Calculated properties

Q: What does r2SCAN meta-GGA give for Se_P (next to 3 Ga and 1 In) in In4Ga4P3As5 [P3m1, #156] (1 out of 9)?
A: The substitution energy is 0.2 eV.

Q: What does vdW-DF2 give for Sn_Sb in LiTl2SbCl6 [C2/m, #12] (1 out of 4) (remark: doubtful: it includes the strain energy of another functional's geometry)?
A: The substitution energy is 0.1 eV.

Q: What does DFT-LDA give for Mg_Al in L12 titanium trialuminide (1 out of 24) (remark: doubtful: it includes the strain energy of another functional's geometry)?
A: The substitution energy is 0.5 eV.

Task: estimate the HSE06 hybrid DFT result for Al_Sn (next to 6 Ag and 6 Sn) in Au2Ag7Sn3 [Amm2, #38] (1 out of 9).
Answer: substitution energy -0.3 eV

Task: estimate the r2SCAN meta-GGA result for Hf_Ti in TiRu2NiAl2 [P4mm, #99] (1 out of 4).
Answer: substitution energy 0.4 eV

Task: estimate the r2SCAN+rVV10 result for Bi_Te in a sheet of WSTe (1 out of 12).
Answer: substitution energy 1.6 eV

Q: What does rev-vdW-DF2 give for In_Hf in HfSnSe4 [P-3m1, #164] (1 out of 4) (remark: doubtful)?
A: The substitution energy is 3.6 eV.

Q: What does AM05 give for Hf_Y (site 4 of 4) in Y4Sc3InN8 [Imm2, #44] (1 out of 8) (remark: doubtful: it includes the strain energy of another functional's geometry)?
A: The substitution energy is -0.8 eV.

Q: What does r2SCAN+rVV10 give for Co_Ge (site 1 of 2) in α-germanium(IV) nitride (1 out of 12) (remark: doubtful: it includes the strain energy of another functional's geometry)?
A: The substitution energy is 3.1 eV.

Q: What does DFT-LDA give for Ga substituting for Ge in Ni5GeSi [P4/mmm] (1 in 4) (remark: doubtful: it includes the strain energy of another functional's geometry)?
A: The substitution energy is -0.2 eV.

Task: estimate the DFT (PBEsol) result for Bi_S in stannite-type Cu2HgGeS4 (1 out of 16).
Answer: substitution energy 1.8 eV

Task: estimate the r2SCAN meta-GGA result for Mg_Ag in Ag2MnF5 [C2/c, #15] (1 out of 8) (remark: doubtful: two programs disagree under PBEsol).
Answer: substitution energy -5.3 eV

Q: What does rMS-RPBEl give for Sn_Ga in MoMnFeGa [F-43m, #216] (1 out of 8) (remark: doubtful: it includes the strain energy of another functional's geometry)?
A: The substitution energy is 1.1 eV.

Task: estimate the SevenNet-l3i5 (machine-learned potential) result for Cl substituting for F in BaRhF6 [R-3m] (1 in 18).
Answer: substitution energy 1.9 eV

Task: estimate the r2SCAN meta-GGA result for a vanadium-for-molybdenum substitution in molybdenum diphosphide [Cmc21, #36] (1 out of 12).
Answer: substitution energy -0.1 eV

Q: What does r2SCAN+D3(BJ)-ATM give for K_Ba in Ba2AuAg3Sn4 [C222, #21] (1 out of 6) (remark: doubtful: it includes the strain energy of another functional's geometry)?
A: The substitution energy is 1.7 eV.

Q: What does r2SCAN meta-GGA give for Zn_Ag (site 3 of 3) in Ag3Cu [P4/nmm, #129] (1 out of 24)?
A: The substitution energy is -0.2 eV.

Q: What does rVV10 give for Ti_Sb (next to 6 Te) in GeSb4STe6 [P-3m1, #164] (1 out of 16) (remark: doubtful)?
A: The substitution energy is -0.9 eV.

Task: estimate the r2SCAN meta-GGA result for F_S in 1T-titanium(IV) sulfide [P-3m1, #164] (1 out of 18) (remark: doubtful: it includes the strain energy of another functional's geometry).
Answer: substitution energy -2.7 eV

Task: estimate the MACE-MPA-0+D3(BJ) (machine-learned potential) result for La_Ba in Ba2ThAg2Se5 [C2/m, #12] (1 out of 6).
Answer: substitution energy 0.1 eV

Task: estimate the PET-OMat-S (machine-learned potential) result for Ga substituting for Si in Cu2FeSiS4 [Pmn21] (1 in 4).
Answer: substitution energy -0.2 eV

Q: What does r2SCAN+D3(BJ)-ATM+SOC give for Sr_La in La2BiS [R-3m, #166] (1 out of 14) (remark: doubtful: it includes the strain energy of another functional's geometry)?
A: The substitution energy is 0.3 eV.

Q: What does rev-vdW-DF2 give for Nb_Hf in HfTiNiSi2 [I-4m2, #119] (1 out of 5) (remark: doubtful: it includes the strain energy of another functional's geometry)?
A: The substitution energy is 0.8 eV.

Q: What does N12 give for Cu substituting for Ag (site 2 of 2) in Ag3SnSe4 [I-42m] (1 in 12)?
A: The substitution energy is -0.3 eV.